First-principles data

Q: What does PBEsol give for the band of the Si-O stretch of OH bonded to Si (mixed with the bend of OH bonded to Si; motion of the slab's own bonds; the higher in wavenumber of 2 such; one mode per cell) at the reacting site before the step O-H* + SiMe2(NMe2)2 → O-SiMe(NMe2)2* + CH4 on amorphous SiO2 surface with 4.1 OH groups per nm² (1.5 nm² cell) (remark: not checked against measurements; one small patch, and a learned potential made the glass)?
A: The surface-normal component of the infrared intensity per cell is 0.0 km/mol.

Q: What does PBEsol give for the band of the symmetric C-H stretch of CH3 bonded to N (the higher in wavenumber of 2 such; one mode per cell) at the reacting site after the step N-H* + Hf(NMe2)4 → N-Hf(NMe2)3* + HNMe2 on amorphous Si3N4 with 4.3 NH2 and 4.3 NH per nm² (1.2 nm² cell) (remark: not checked against measurements; one small patch, and a learned potential made the glass; the product may have lower forms; rough, from few k-points)?
A: The in-plane IR intensity per cell (x + y) is 0.3 km/mol.

Q: What does rev-vdW-DF2 give for the band of the C-H stretch of CH2 bonded to C and three Ru (the lower in wavenumber of 2 such; one mode per cell) at the reacting site after the step ZnEt* → Zn* + Et* (earlier: ZnEt2 dissociates at its bond to Et) on clean Ru(0001) surface (1.0 nm² cell) (remark: not checked against measurements; the product may have lower forms)?
A: The surface-normal component of the infrared intensity per cell is 1.5 km/mol.

Q: What does rev-vdW-DF2 give for the band of the antisymmetric N-C stretch of CH3 bonded to N (mixed with the bend of OH bonded to two Al; rock of CH3 bonded to N; one mode per cell) at the reacting site before the step O-H* + O-SiMe2(NMe2)* → (O)2SiMe2* + HNMe2 (earlier: SiMe2(NMe2)2 binds at O-H and loses NMe2 as HNMe2) on hydroxyl-terminated α-Al2O3(0001) (15.3 μ-OH/nm²) (1.4 nm² cell) (remark: not checked against measurements)?
A: The surface-normal component of the infrared intensity per cell is 0.2 km/mol.

Task: estimate the PBEsol result for the band of the Si-H stretch of SiH bonded to three Si (2 modes per cell) beside the reacting site before the step AsH3(g) → AsH2* + H* (at two bonded surface atoms (bare Si and bare Si)) on (110)-oriented silicon with hydrogen surface termination outside the reaction site (1.3 nm² cell) (remark: not checked against measurements).
Answer: surface-normal component of the infrared intensity per cell 16 km/mol

Q: What does PBEsol give for the band of the Hf-O stretch of O bonded to Hf and Mo (mixed with the antisymmetric Hf-N stretch of NH bonded to two Hf and Mo; the higher in wavenumber of 2 such; one mode per cell) at the reacting site after the step N-H* + MoO2Cl2 → N-MoO2Cl* + HCl on aminated m-HfO2(001) carrying 3.8 μ2-NH2 and 3.8 μ2-OH per nm² (1.1 nm² cell) (remark: not checked against measurements; the product may have lower forms; less sure, as it couples to atoms that were held; rough, from few k-points)?
A: The in-plane IR intensity per cell (x + y) is 120 km/mol.

Q: What does rev-vdW-DF2 give for the band of the Ga-O stretch of O bonded to Ga and Si (mixed with the antisymmetric Si-Cl stretch of Cl bonded to Si; Si-Cl stretch of Cl bonded to Si; one mode per cell) at the reacting site after the step O-H* + Si2Cl6 → O-Si(SiCl3)Cl2* + HCl (SiCl3 = trichlorosilyl) on amorphous InGaZnO4 surface with 6.9 OH groups per nm² (1.2 nm² cell) (remark: not checked against measurements; one small patch, and a learned potential made the glass; the product may have lower forms)?
A: The surface-normal component of the infrared intensity per cell is 51 km/mol.

Task: estimate the r2SCAN+rVV10 result for the band of the Hf-Cl stretch of Cl bonded to Hf (the lower in wavenumber of 2 such; one mode per cell) at the reacting site after the step O-H* + HfCl4 → O-HfCl3* + HCl on (OH + H)/Ge(100)-(2×1) with one pair on every dimer and all pairs oriented alike along the row (1.3 nm² cell) (remark: not checked against measurements; the product may have lower forms).
Answer: surface-normal component of the infrared intensity per cell 0.8 km/mol

Task: estimate the r2SCAN+rVV10 result for the band of the scissor of CH2 bonded to C and Ru (mixed with the C-C stretch of CH2 bonded to C and Ru; 2 modes per cell) at the reacting site after the step Ru(dmbd)(CO)3 → Ru(dmbd)(CO)2* + CO* (dmbd = 2,3-dimethylbutadiene) on clean W(110) surface (1.1 nm² cell) (remark: not checked against measurements; the product may have lower forms).
Answer: surface-normal component of the infrared intensity per cell 0.7 km/mol

Q: What does rev-vdW-DF2 give for the band of the C-H stretch of CH3 bonded to N (the lower in wavenumber of 2 such; 2 modes per cell) at the reacting site after the step SiMe3(NMe2) → SiMe3* + NMe2* on bare Rh(111) (1.0 nm² cell) (remark: not checked against measurements; the product may have lower forms)?
A: The surface-normal component of the infrared intensity per cell is 1.2 km/mol.